{"compound": "amorphous In-Ga mixed oxide with a molar In-to-Ga ratio of 1:5", "system": "Ga atom (bonded to 5 O; 3.95 Å from the defect) at an O vacancy holding one H (charge -1; as H on metal; the missing O was bonded to 1 In and 2 Ga; nearest metals Ga at 1.3 Å, Ga at 2.0 Å, In at 2.2 Å, Ga at 3.5 Å and Ga at 3.6 Å)", "method": "LAK on r²SCAN geometries", "remark": "such values missed their lab check; a learned potential made the glass; metals trap two of the electrons, and in HSE06 such forms are almost never as stable as charge +1", "quadrupole interaction constant C_Q of the ⁷¹Ga nucleus [MHz]": 14.0}